First-principles data

Calculations on a 4-atom Sn cluster on Si(100)-(2×1):H with one H on each dimer atom (lowest-lying isomer found, unreacted with the support) with rev-vdW-DF2 (remark: the same calculation in r2SCAN+rVV10 missed its lab check; rests on an intact structure that is metastable against reacting with the surface) yield a dissociation energy into adsorbed 2-atom and 2-atom clusters of 1.94 eV.

Calculations on the in-layer W interstitial defect in free-standing ML 2H-MoS2 with dielectric-dependent range-separated hybrid r2SCAN (remark: the same atoms are lower as another defect; a charge is only barely stable; such values missed their lab check) yield an acceptor ionization energy (0/-) of 2.61 eV, a (0/-) defect level below the bottom of the conduction band of 0.14 eV and an ε(0/-1) vs. vacuum of -4.04 eV.

With r2SCAN+rVV10, we obtain for a surface O atom (bonded to H and 2 Hf; 0.1 Å above the adsorbate-free surface's top heavy atom) beside reacted benzotriazole (split into C6H4N3 (on Hf) and H (on O)) on clean m-HfO2(-111) (surface coverage 0.76 nm⁻²) (remark: other products may be lower) a d(O–H) of 0.96 angstrom, a smallest bonded O–Hf distance of 2.16 angstrom and a maximum bond distance r_max(O–Hf) of 2.17 angstrom.

Calculations on Ag (Fm-3m) (tensile loading in the [111] direction, uniaxial stress state) with r2SCAN (remark: past the first instability in r2SCAN) yield a separation of the neighboring silver atoms pulled apart most under tensile loading to 10% strain of 3.081 angstrom, a separation of the neighboring silver atoms pulled apart most under tensile loading to 12.5% strain of 3.128 angstrom, a separation of the neighboring silver atoms pulled apart most under tensile loading to 15% strain of 3.176 angstrom, a separation of the neighboring silver atoms pulled apart most under tensile loading to 17.5% strain of 3.225 angstrom, a separation of the neighboring silver atoms pulled apart most under tensile loading to 20% strain of 3.275 angstrom and a separation of the neighboring silver atoms pulled apart most under tensile loading to 21.3% strain of 3.301 angstrom.

With HSE06 on r2SCAN geometries, we obtain for an In atom (with a share of the trapped electrons; neighbours O at 2.09, 2.12 and 2.22 Å; nearest metal Ga at 2.74 Å; 1.74 Å from the defect) at an O vacancy with one H 3.6 Å away (charge -1; as H on metal; the missing O was bonded to 3 In; the metals nearest to the vacant site are Ga at 1.7 Å, In at 1.7 Å, In at 2.3 Å, In at 3.1 Å and In at 3.1 Å) in amorphous mixed oxide of indium, gallium and zinc in the atomic proportions 3:1:1 (remark: such values missed their lab check, which had only other elements; a learned potential made the glass; it may ionize in a larger cell; metals trap two of the electrons, and in HSE06 such forms are almost never as stable as charge +1; the sign means little, as η is near 1) an indium-115 quadrupolar coupling C_Q of 313 MHz and an asymmetry parameter η of the electric field gradient tensor of 0.98.

Calculations on the Ge–H bond of GeH(SiH3)2–H, a SiGe cluster model, cleaved by acid hydrolysis with H3O⁺ in water (microsolvated by 3 additional H2O, c(etchant) = 1 mol/L, direct path without an adduct) with B3LYP-D4/C-PCM (remark: this method missed its lab check; ωB97M-V's barriers for Ge and SiGe are far above those from measured etch rates) yield a ΔG at 25 °C from the lower to the upper of the two points defining the ωB97M-V barrier of 145.8 kJ/mol.

With PBEsol, we obtain for rutile TiO2 with 2 Al for Ti and 1 O vacancy in 8 formula units (lowest arrangement found, (101) film strained 50% of the way to the lattice of RuO2, space group P1, the ideal rutile cell's axes) (remark: not checked against measurements; the film keeps a shear from its dopants' order; undoped rutile TiO2 comes out much too soft; includes local shifts around the defects) an ionic contribution to the polarization based on formal charges of 13.2 μC cm⁻².

With r2SCAN, we obtain for Rh2Si (Pnma) (Co2Si-type structure, axes b < a < c, in tension along [001], other stresses relaxed) a minimum phonon frequency over q-points commensurate with a small supercell at a tensile strain of 10% (excluding acoustic modes at Γ, imaginary given as negative) of 2.52 THz.

Calculations on an O atom (bonded to 2 Ga and 1 Zn; to 1 Ga and 2 Zn without the defect; 2.49 Å from the defect) at an O vacancy (charge 0; the missing O was bonded to 2 In and 1 Ga; nearest metals Ga at 1.4 Å, In at 2.0 Å, In at 2.0 Å, Ga at 3.1 Å and Zn at 3.1 Å) in a-InGaZnO4 (low density, 4.75 g/cc) with r2SCAN (remark: not checked against measurements; a learned potential made the glass; with the core hole its sign may differ) yield an initial-state ΔBE(O 1s) vs. the O mean in the defect-free film of -0.65 eV and an O 1s binding energy shift in the initial-state approximation, relative to the same atom without the defect of 0.18 eV.

Calculations on a (001)-cut slab of alpha-PbO2-type SnO2 (Pbcn) with 4 cationic layers and vacuum on both sides (bare slab, Miller indices for a 4.7 × 5.7 × 5.2 Å cell) with r2SCAN+rVV10 (remark: not checked against measurements; it may have no barrier to the lower form; only metastable) yield an ECN of cation layer 1 from each surface, averaged over the two sides of 4.8 and an ECN of cation layer 2 from each surface, averaged over the two sides of 5.9.

Calculations on CH2C(O)O* + O* → CHC(O)O* + OH* on Ir(100) with harmonic transition-state theory on optB88-vdW//rev-vdW-DF2 (remark: the same calculation in rev-vdW-DF2 missed its lab check on barriers) yield a log10 of the site-normalized forward rate constant in s⁻¹ at unit coverages, 200 °C of 1.1, a log10 of the site-normalized forward rate constant in s⁻¹ at unit coverages, 300 °C of 3.2, a log10 of the site-normalized forward rate constant in s⁻¹ at unit coverages, 400 °C of 4.6 and a log10 of the backward rate constant in site⁻¹ s⁻¹ at 300 °C and unit coverages of 0.7.

With PBEsol on HSE06 geometries, we obtain for a W_Ge center in diamond-cubic Ge (at the measured lattice, charge 0, spin 1, about Td symmetry, nucleus: W with 4 Ge at 2.48 Å, part of the defect and with the most spin) (remark: transition-metal guests' couplings missed their lab check; the orbital term is left out, and may be large; the isotropic part lacks core polarization) an axial part b of the tungsten-183 hyperfine interaction (A∥ = a_iso + 2b) of 0.00 MHz.

Calculations on CN adsorbed on Si-terminated IrSi(011) (axes b < a < c) carrying 15.3 preadsorbed Si per nm² (surface cell area 1.57 nm²) with rev-vdW-DF2 (remark: this method missed its lab check on clean surfaces; the layer is metastable) yield a formation energy referenced to gas-phase CH4, NH3 and H2 of 2.19 eV and a weakening of adsorption relative to the clean surface (positive if weaker) of -0.17 eV.

With r2SCAN molecular dynamics, we obtain for a knocked-on tungsten atom in WS2 (2H phase, CN = 6 (S), 150-atom supercell, T = 0 K, r2SCAN+rVV10 lattice parameters, v₀ ∥ [-1 0.73 0.27 -0.02], 55° from a bond axis, miss distance 0.8 Å to the W atom 3.1 Å ahead) (remark: not checked against measurements; from the kinematics of one head-on collision with a free atom) a minimum hydrogen ion kinetic energy to reach the recoil threshold for any stable defect of 2260 eV, a minimum helium ion kinetic energy to reach the recoil threshold for any stable defect of 589 eV, a minimum boron ion kinetic energy to reach the recoil threshold for any stable defect of 234 eV, a minimum fluorine ion kinetic energy to reach the recoil threshold for any stable defect of 145 eV, a minimum argon ion kinetic energy to reach the recoil threshold for any stable defect of 83.7 eV and a minimum arsenic ion kinetic energy to reach the recoil threshold for any stable defect of 59.7 eV.

Calculations on a bilayer of GaSe-type GaInS2 (S-Ga-In-S from the bottom) on SnS2 in AbC BaaB stacking (bottom-up stacking notation, uppercase anions, strained into a commensurate 1×1 cell) with LDA (remark: not checked against measurements) yield an energy relative to AbC AccA stacking of 4.65 meV per unit cell, an interlayer gap Δz between the interfacial atomic planes of 2.874 angstrom, a change in electrostatic potential from the bottom vacuum to the top vacuum of -395.8 mV, a rigid-layer shear mode frequency of 18.7 cm-1 and a layer-breathing mode (LBM) frequency for rigid layers of 30.1 cm-1.

Calculations on isolated Nb atom on a suspended pristine 1T-PtS2 monolayer (at the first-order saddle point of the penetration path) with r2SCAN+rVV10 yield a d⊥ from the sheet mid-plane of 0.43 angstrom, an atoms-in-molecules (AIM) charge on Nb of 1.87 e, a local magnetic moment on the Nb atom from Hirshfeld partitioning of 0.02 Bohr magnetons, a net magnetic moment (spin) of 1 Bohr magnetons, a nearest-neighbor Nb–S distance of 2.27 angstrom and a nearest-neighbor Nb–Pt distance of 2.55 angstrom.